Calculations on Sc3YAl2N6 (space group C2) with PET-OMat-S+D3(BJ) (machine-learned potential) yield a volume of 11.0 Å³ per atom.
Calculations on In2Al8P5As5 (space group Cm) with MACE-MPA-0 (machine-learned potential) yield a volume of 23.0 Å³ per atom.